Computed values

DFT (LDA) run on hexagonal Br3 Cs1 Ti1 [P6_3/mmc] finished: total magnetic moment per atom = 0.26 μ_B/atom
DFT-r2SCAN run on Ti4HgPbC2 [P-6m2], (11-20) surface, 4.7 Å film finished: density of electronic states g(E) within roughly 0.2 eV on either side of the Fermi level = 0.626 states/eV per atom
PW91 run on trigonal Cr1 Re2 [P-3m1], (0001) face, 19.7 Å film (remark: doubtful: it includes the strain energy of another functional's geometry) finished: surface energy per unit area = 2.18 J/m2
MS2 run on monoclinic Ge1 Si7 Ti4 [C2] finished: density of electronic states g(E) within roughly 0.4 eV on either side of the Fermi level = 0.345 states/eV per atom